We ran PBEsol ΔSCF on r2SCAN+rVV10 geometries on a Cl atom (bonded to Al of the surface) of reacted NbCl5 (split into Cl4Nb (on Al and O) and Cl (on Al)) on bare α-Al2O3(0001) (coverage 0.73 per nm²) (remark: not checked against measurements; other products may be lower) and found that its ΔEB(Cl 2p3/2) vs. the mean for inequivalent Nb-bound Cl in NbCl₅(g) is -2.78 eV.
When a pair of substitutional Ti and P atoms on the Cu sublattice of cubic Cu (space group Fm3̄m, No. 225) (108-site supercell, 4.45 Å apart, on lattice sites 4.37 Å apart, sharing 2 host neighbours) is calculated with r²SCAN, the change in relaxation volume upon pair formation is 0.1 Å3, the maximum host-atom displacement is 0.05 Å, the q_Bader(Ti) is 1.39 e, the shortest titanium-copper distance is 2.55 Å, the off-centre shift of titanium relative to its lattice site is 0.03 Å and the q_Bader(P) is -0.57 e.
When an O atom (bonded to 2 Ga and 2 Zn; to 2 Ga and 1 Zn without the defect; 3.69 Å from the defect) at interstitial H (charge -1; as a hydroxyl; nearest metals Zn at 2.4 Å, Zn at 2.5 Å, Zn at 2.6 Å, Ga at 2.6 Å and Zn at 3.0 Å) in amorphous phase of In-Ga-Zn-O with 1:3:6 cation stoichiometry is calculated with LAK on r2SCAN geometries (remark: such values missed their lab check; a learned potential made the glass; metals trap two of the electrons, and in HSE06 such forms are almost never as stable as charge +1; includes a lasting rearrangement of the glass), the ¹⁷O quadrupole coupling C_Q (eQV_zz/h) is 4.87 MHz.
We ran B2GP-PLYP-D3(BJ)//ωB97X-D3(BJ) on the gas-phase dissociation GeMe3(OAc) → GeMe3 + OAc (remark: not checked against measurements) and found that its bond dissociation energy (BDE) at 0 K is 4.47 eV.
We ran ωB97M-V/SMD//B3LYP-D4 with no outer waters on AsO₃(HO₂)²⁻ (aq) (tetrahedral, singlet, ligand bound by 1 O, protonated at O; ligand, in any protonation state: peroxide) and found that its As partial atomic charge (IAO) is 2.04 e, its IAO charge on the HO₂ ligand is -0.64 e, its average partial charge on an oxo oxygen atom from intrinsic atomic orbital analysis is -1.13 e and its IAO charge on the most positive H is 0.382 e.
We ran RPBE//rev-vdW-DF2 on the reaction MoCp(CO)2(NO)* → MoCp(CO)2* + NO* on Mo(111) (remark: it probably has a faster way to split; the top lies below the separated reactants or products) and found that its ETS − EIS, with the adsorbed reactant as initial state is -0.05 eV and its transition-state energy relative to the gas-phase reactant is -2.70 eV.
When an added B atom (bonded to 1 O at 1.49 Å, 3 Ti at 2.18 to 2.31 Å and 1 Hf at 2.36 Å; 1.6 Å into the orthorhombic Hf0.5Zr0.5O2 from the electrode's outer plane that the polarization points towards) at interstitial B (1.6 Å into the orthorhombic Hf0.5Zr0.5O2 from the electrode's outer plane that the polarization points towards) in a stack of orthorhombic Hf0.5Zr0.5O2 between TiN(111) electrodes with 5.6 more O per nm² is calculated with r²SCAN (remark: one small model of the interface; the oxide has a head-to-head domain wall; includes a wider rearrangement of the stack; atoms move off their sites), the q_Bader(B) in the ground state is -0.98 e and the number of electrons gained by the core-ionized atom in bands within ~1 eV of EF is 0.00.
We ran r²SCAN on an O atom (bonded to 2 In and 1 Ga; 2.95 Å from the defect) at an O vacancy holding one H (charge -1; as H on metal; the missing O was bonded to 1 In and 2 Ga; nearest metals Ga at 1.9 Å, Ga at 2.1 Å, In at 2.2 Å, In at 3.5 Å and Ga at 3.7 Å) in amorphous indium-gallium oxide (1:1 In:Ga) (remark: such values missed their lab check; a learned potential made the glass; metals trap two of the electrons, and in HSE06 such forms are almost never as stable as charge +1; the sign means little, as η is near 1) and found that its ¹⁷O quadrupole coupling C_Q (eQV_zz/h) is 5.24 MHz and its ηQ is 0.90.
When Co-doped monoclinic HfO₂ (P21/c) with Co on 3.12% of cation sites and charge-compensating vacancies on 1.56% of O sites (stress-free, one quasi-random Hf31CoO63 cell) is calculated with r2SCAN+rVV10, the mean static k value at fixed strain is 17.0, the lowest principal static κ at fixed strain is 14.1, the median principal value of the static relative permittivity tensor, constant strain is 17.9 and the greatest principal value of the static relative permittivity tensor at zero strain change is 19.1.
We ran PBE0-D3(BJ)//ωB97X-D3(BJ) on the gas-phase dissociative ionization e⁻ + GeMe3(NHMe) → GeMe2(NHMe) + CH3⁺ + 2 e⁻ (remark: not checked against measurements) and found that its thermodynamic threshold energy at 0 K is 13.18 eV.
When the reaction cyclo[CH(CH(CH3)2)CH2CH2CH(CH3)CH2CH2]* → cyclo[C(CH(CH3)2)CH2CH2CH(CH3)CH2CH2]* + H* on Ru(0001) is calculated with harmonic transition-state theory on RPBE//rev-vdW-DF2 (remark: the reactant is unbound in this method, so this means little), the log10 k_fwd (s⁻¹) at 200 °C is -1.3, the log10 k_fwd (s⁻¹) at 300 °C is 1.2 and the log10 k_fwd (s⁻¹) at 400 °C is 2.9.
When zirconium-site lithium (Li_Zr) in tetragonal ZrO₂ is calculated with HSE06, the dNN(Li–O) at q = +2 is 1.84 Å, the Li off-site displacement, q = +2 is 0.77 Å, the dNN(Li–O) at q = -1 is 2.00 Å, the Li off-site displacement, q = -1 is 0.36 Å, the dNN(Li–O) at q = -3 is 2.12 Å and the Li off-site displacement, q = -3 is 0.02 Å.
When the reaction cyclo[CH(SiCl₃)CHCHCHCH]* → (Cp)* + SiCl₃* on Si-terminated TaSi₂(101̄2) is calculated with RPBE//rev-vdW-DF2 (remark: not checked against measurements), the surface reaction energy ΔE, each adsorbate in its own cell is -0.12 eV.
We ran DD-r2SCAN on substitutional iron (Fe_Si) in diamond cubic Si (in its lowest form at each charge) and found that its P_min (q = +1, EF at VBM), lowest principal value of the elastic dipole tensor Pij (P > 0 for expansion) is -1.8 eV, its elastic dipole P_mid (intermediate eigenvalue, positive for outward expansion of the crystal), charge +1, EF = VBM is -1.8 eV and its most positive principal value of the elastic dipole tensor for charge state +1, Fermi level pinned at the VBM (positive for an expansive defect) is 5.6 eV.
When HfCl4 adsorbed on dried amorphous SiO2, with strained, exposed Si and 1.4 free OH per nm² (1.45 nm² cell) is calculated with HSE06-D3(BJ)//r2SCAN+rVV10 (remark: not checked against measurements; one patch of a glass that a learned potential made; the slab has a lower form), the molecular adsorption energy, E(surface + molecule) − E(surface) − E(molecule) is -1.35 eV.
When fluorine incorporated in place of oxygen in an amorphous oxide of In, Ga and Zn in the atomic ratio 1:2:1 (at an O site originally bonded to Ga at 1.84 Å, Ga at 1.93 Å, In at 2.10 Å, Zn at 2.30 Å) is calculated with HSE06 (relaxed in HSE06) (remark: a learned potential made the glass; not checked against measurements; one site in one model), the transition level (+1/-1) below Ec is -0.27 eV.